MACE-MPA-0+D3(BJ) (machine-learned potential) predicts that orthorhombic ZrTe₅ (Cmcm, No. 63) ((001) biaxial strain, ε_∥ = -3%, ε_⊥ = 0) has an energy relative to the unstrained cell of 11.76 meV/atom and a mean in-plane stress, positive in tension of -1.993 GPa.
PET-OMAD-S (machine-learned potential) gives rhombohedral HfPd₄Al₃ (R-3m, No. 166) (-1% (0001) biaxial strain) an energy relative to the unstrained cell of 1.729 meV/atom and a mean in-plane stress, positive in tension of -1.830 GPa.